DFT results

formula  space group  case  functional  remark  surface energy [J/m²]  measured
cubic intermetallic Li$_2$AgSn(110) surface  Fm$\bar{3}$m, #225  film thickness 8.9 Å  revPBE  doubtful: it includes the strain energy of another functional's geometry  0.33  -
orthorhombic TiSiGe(110) surface  F222, #22  film thickness 4.3 Å  vdW-DF-cx  doubtful: it includes the strain energy of another functional's geometry  2.03  -
trigonal BaNa$_2$S$_2$ (barium sodium sulfide)  P$\bar{3}$m1, #164  (11$\bar{2}$0) slab, film thickness 13.6 Å  MACE-MPA-0 (machine-learned potential)  -  0.51  -
rock-salt BaO  Fm-3m  (001) surface, 14.0 Å film  rigid-ion Morse (force field)  -  0.58  -
tetragonal CoNiSnSi (cobalt nickel tin silicide)  P4mm, #99  (110) slab, film thickness 6.8 Å  PBE  -  0.78  -
Na2MgPb  P63/mmc  (10-10) surface, 4.5 Å film  LDA  -  0.60  -
Sr2HfTiO6  I4/m  (100) surface, 8.5 Å film  PBE  -  1.04  -
chalcopyrite cadmium germanium arsenide(110) surface  -  film thickness 6.3 Å  PBE  doubtful: it includes the strain energy of another functional's geometry  0.50  -
B1 yttrium nitride(001) surface  -  film thickness 9.8 Å  PBEsol  doubtful: it includes the strain energy of another functional's geometry  1.14  -
hcp Co  P63/mmc  (0001) surface, 9.9 Å film  SevenNet-0 (machine-learned potential)  -  1.78  Co (β (HCP), P63/mmc): mean surface energy 2.1 J/m²
tetragonal Mg$_4$Sb$_2$O(001) surface  I4/mmm, #139  film thickness 7.2 Å  vdW-DF  doubtful: it includes the strain energy of another functional's geometry  0.49  -
thortveitite-type cadmium pyrovanadate(110) surface  -  film thickness 11.1 Å  PBE  -  0.34  -
trigonal Al$_2$NP(11$\bar{2}$0) surface  P3m1, #156  film thickness 5.2 Å  PBE+D3  doubtful: it includes the strain energy of another functional's geometry  0.90  -
tetragonal VMoC (vanadium molybdenum carbide)  I$\bar{4}$m2, #119  (100) slab, film thickness 6.2 Å  LDA  doubtful: it includes the strain energy of another functional's geometry  2.68  -
cubic aluminum nitride(110) surface  F$\bar{4}$3m, #216  film thickness 6.2 Å  PBE  -  2.20  -
orthorhombic Ga$_2$Al$_3$P$_2$As$_3$(100) surface  Imm2, #44  film thickness 8.0 Å  PET-OMat-S (machine-learned potential)  -  0.71  -
W2MoSi6  Fmmm  (010) surface, 15.7 Å film  r2SCAN  doubtful: it includes the strain energy of another functional's geometry  2.59  -
monoclinic BaPSe$_3$(010) surface  P2$_1$/c, #14  film thickness 16.3 Å  PW91  doubtful: it includes the strain energy of another functional's geometry  0.39  -
orthorhombic intermetallic AgCuNiSn(100) surface  Pmn2$_1$, #31  film thickness 4.5 Å  PET-OMat-S (machine-learned potential)  doubtful  0.81  -
hexagonal iron monoantimonide(10$\bar{1}$0) surface  P6$_3$/mmc, #194  film thickness 10.3 Å  CHGNet 0.3.0 (machine-learned potential)  -  0.55  -
hcp technetium(10$\bar{1}$0) surface  P6$_3$/mmc, #194  film thickness 9.4 Å  PBE  doubtful: it includes the strain energy of another functional's geometry  2.52  -
orthorhombic Ga$_3$PAs$_2$(100) surface  Pmn2$_1$, #31  film thickness 5.9 Å  WC  doubtful: it includes the strain energy of another functional's geometry  0.77  -
tetragonal intermetallic TiNiCu(110) surface  I4mm, #107  film thickness 8.7 Å  EAM (force field)  -  1.62  -
trigonal intermetallic PtNiCuAl$_2$(11$\bar{2}$0) surface  P3m1, #156  film thickness 8.1 Å  PBE  doubtful: it includes the strain energy of another functional's geometry  1.59  -
rhombohedral intermetallic PtCu(10$\bar{1}$1) surface  R$\bar{3}$m, #166  film thickness 4.6 Å  PBE  doubtful: it includes the strain energy of another functional's geometry  1.94  -
cubic aluminum(111) surface  Fm$\bar{3}$m, #225  film thickness 9.3 Å  r2SCAN  -  0.95  Al (fcc, Fm-3m): mean surface energy 1.169 J/m² (polycrystal, ultrasonic measurement)
rock-salt LaP  Fm-3m  (001) surface, 12.1 Å film  WC  doubtful: it includes the strain energy of another functional's geometry  0.69  -
Cr3TaCN3  P3m1  (11-20) surface, 6.9 Å film  PBEsol  doubtful  2.57  -
tetragonal SrCaTi$_2$O$_6$ (strontium calcium titanium oxide)  I$\bar{4}$2m, #121  (100) slab, film thickness 5.5 Å  r2SCAN  -  1.00  -
orthorhombic PtNiGeSi(010) surface  Pmc2$_1$, #26  film thickness 17.9 Å  PBE  -  1.72  -
body-centered cubic gold(111) surface  -  film thickness 17.8 Å  WC  doubtful: it includes the strain energy of another functional's geometry  1.15  Au (Fm-3m): mean surface energy 1.41 J/m² (near melting point)
trigonal Ge$_2$SbAuTe$_5$(11$\bar{2}$0) surface  P3m1, #156  film thickness 4.2 Å  PBEsol  -  0.24  -